Computed values

TaMnFeSi (F-43m), (210) slab, non-spin-polarized; DFT (r2SCAN); surface energy γ 3.41 J m-2
SrAl$_{2}$C$_{2}$ (I4/mmm), (105) slab; DFT (r2SCAN); surface energy γ 1.17 J m-2